We ran HSE06 ΔSCF on r2SCAN+rVV10 geometries on a surface O atom (bonded to H and Al, and to Ga of the adsorbate; level with the adsorbate-free surface's top heavy atom) beside intact adsorbed GaMe3 on a-Al2O3 with OH coverage of 7.2 nm⁻² (θ = 0.90 nm⁻²) (remark: its lab check passed, but had no case like this; one small patch, and a learned potential made the glass; the surface is metastable, as it has a lower form; a bond of the surface opens) and found that its O 1s binding energy (referenced to the vacuum level of the adsorbate-free surface, calibrated to one measured line) is 536.99 eV and its EB(O 1s) − EB(substrate O 1s) is 1.00 eV.
When an O atom (bonded to Ru, and to Hf of the surface; one of 2 alike) of intact adsorbed RuO4 on hydroxylated monoclinic HfO2(-111), with 2.3 terminal OH and 2.3 bridging OH per nm² (coverage 0.76 per nm²) is calculated with r2SCAN ΔSCF on r2SCAN+rVV10 geometries (remark: its lab check passed, but had no case like this; less sure, as electrons probably drifted into a level that the hole pulls down), the O 1s binding energy (referenced to the vacuum level of the adsorbate-free surface, calibrated to one measured line) is 535.60 eV, the EB(O 1s) − EB(substrate O 1s) is 0.40 eV and the final-state relaxation term in BE(O 1s) − BE(substrate O 1s) is -0.84 eV.